Calculated properties

[GGA-PBEsol] Pt3CuNiAl3 (I4mm), +1% biaxial strain in the (100) plane: calculated VBM–CBM gap = 0.00 eV
[LDA] HfPd (P4/nmm), +1.5% biaxial strain in the (110) plane: calculated VBM–CBM gap = 0.00 eV